crystal; space group; case; theory; remark; result
tetragonal GaAlAg2Se4; No. 82; -; PET-OMAD-S+D3(BJ) (machine-learned potential); -; volume 23.4 Å³ per atom
MgV2O6; C2/m; at 8 GPa; mBJ; -; hole mass (harmonic mean over directions) 2.149 m_e
NaLiTaNbO6; R3; +2.4% uniaxial strain along [0001]; MACE-MPA-0+D3(BJ) (machine-learned potential); -; "energy relative to the unstrained cell 2.147 meV/atom; uniaxial stress, positive in tension 2.244 GPa"
Ge2PBr; -; 2D sheet, biaxially strained in plane by +1%; PET-OMAD-S (machine-learned potential); -; lowest optical phonon at the zone centre (negative if imaginary) 40.34 cm⁻¹
orthorhombic MoWO6; No. 25; -1.5% [100] uniaxial strain; PET-OMat-S (machine-learned potential); -; "energy relative to the unstrained cell 4.683 meV/atom; uniaxial stress, positive in tension -6.922 GPa"
hexagonal B6N5As; No. 187; -; r2SCAN+D3(BJ); -; "density 2.727 g/cm³; mean distance to the nearest neighbour 1.562 Å; lattice constant a 2.706 Å; lattice constant c 20.15 Å; mean distance from the As site to its 3 nearest neighbours 1.562 Å"
tetragonal MoW7; No. 115; -; PBE; -; "lattice constant a 5.084 Å; lattice constant c 5.065 Å; density 17.54 g/cm³; mean distance to the nearest neighbour 2.612 Å; shortest distance from W to its first shell of neighbours 2.532 Å; longest distance from W to its first shell of neighbours 3.113 Å"
orthorhombic NiPt2Co; No. 65; -; r2SCAN; not the ground state; net magnetic moment 0.00 μB per atom
hexagonal Mg3Cs2N2S; No. 191; -; PET-OMat-S (machine-learned potential); -; formation energy -0.29 eV per atom
monoclinic FeKSe2; No. 15; (001)-plane biaxial strain: -1.5%; PBE; not the ground state; net magnetic moment 0.72 μB per atom
alpha-NiMoO4; C2/m; -; PBE+U; -; net magnetic moment 0.33 μB per atom
rock-salt SnP; Fm-3m; +3% uniaxial strain along [001]; PBE; -; "density of states within about 0.2 eV of the Fermi level 0.339 states/eV per atom; mean Fermi velocity 13.10 10⁵ m/s; energy relative to the unstrained cell 7.546 meV/atom; uniaxial stress, positive in tension 3.700 GPa"
CdHg4S5; I-4m2; +4.5% uniaxial strain along [110]; LDA; -; "energy relative to the unstrained cell 4.129 meV/atom; uniaxial stress, positive in tension 1.286 GPa"
cubic ZnMg3O4; No. 221; -4.5% [111] uniaxial strain; PBE; -; volume 9.5 Å³ per atom
monoclinic Nb3TaAs2P2; No. 8; -; PBE; -; volume 16.8 Å³ per atom
orthorhombic Mn3W3B4; No. 38; +3% [001] uniaxial strain; PW91; -; "density of states within about 0.2 eV of the Fermi level 0.496 states/eV per atom; spin polarisation near the Fermi level 8.45 %; largest spin moment on one atom 2.321 μB"